Crystal & System & Method & Remark & Solute binding energy at the most stable site relative to a substitutional site in bulk CoSi$_2$, negative if bound [eV] \\
\hline
Al substituting for Co at the Σ9 (221)[1-10] symmetric tilt grain boundary in fluorite CoSi2 & one solute atom per 1.27 nm² & r2SCAN & not checked against measurements & -0.81 \\